* amorphous SiO$_2$ on the (001) surface of β-Ga$_2$O$_3$, O atom (bonded to 1 Si at 1.64 Å and 2 Ga at 1.94 to 1.96 Å; 0.6 Å into the β-Ga2O3 from the interface) in a stack: r²SCAN ΔSCF on HSE06 geometries (remark: atoms' shifts narrowly missed their lab check; one small model of the interface) O 1s core-level shift relative to the mean binding energy inside the β-Ga$_2$O$_3$ 0.35 eV